RhCu₂Zn₅ (#12), neutral Zn vacancy (V(Zn)) (next to 4 Rh and 8 Zn), 32-atom cell, μ_i = μ_i(pure element) / GGA-PBEsol / formation energy E_f: 0.97 eV